monoclinic HfO$_{2}$ (P2$_{1}$/c, No. 14), substitutional vanadium impurity at the Hf site, charge state +1 / HSE06 / on-site force constant of V (softest direction): 21.6 eV/Å² / on-site force constant of V (intermediate direction): 26.0 eV/Å² / on-site force constant of V (stiffest direction): 34.8 eV/Å²
3C-GaP, substitutional vanadium impurity at the Ga site, uncharged, 2 unpaired e⁻ / HSE06 (remark: from a small supercell, whose images affect the defect strongly) / on-site force constant of V (in any direction): 13.1 eV/Å²
rutile SnO$_{2}$ (P4$_{2}$/mnm, No. 136), substitutional vanadium impurity at the Sn site, charge state +1 / r2SCAN / on-site force constant of V (softest direction): 16.0 eV/Å² / on-site force constant of V (intermediate direction): 16.3 eV/Å² / on-site force constant of V (stiffest direction): 26.1 eV/Å²
3C-SiC (F-43m), V on C's site, charge +3, V relaxed off the site, like an interstitial beside a vacancy / HSE06 / on-site force constant of V (softest direction): 26.3 eV/Å² / on-site force constant of V (intermediate direction): 31.8 eV/Å² / on-site force constant of V (stiffest direction): 31.8 eV/Å²
diamond-cubic Ge, substitutional vanadium impurity, -1 charge state with 2 unpaired e⁻ / r2SCAN / on-site force constant of V (in any direction): 12.0 eV/Å²